Simulation summary

* Ar (Pm-3n, No. 223): rVV10 (remark: without LO-TO splitting) top zone-centre optical mode 123 1/cm
* YNiSiN (P4/nmm): DFT-PBEsol (remark: without LO-TO splitting) top zone-centre optical mode 821 1/cm
* Hg$_4$SSe$_2$Te (Pmm2, No. 25), on the lattice of Cd4SSe2Te: MACE-MPA-0 (machine-learned potential) (remark: without LO-TO splitting) top zone-centre optical mode 212 1/cm
* Ca$_3$YLu$_2$Co$_6$ (Cmmm, No. 65): DFT-r2SCAN (remark: without LO-TO splitting) top zone-centre optical mode 228 1/cm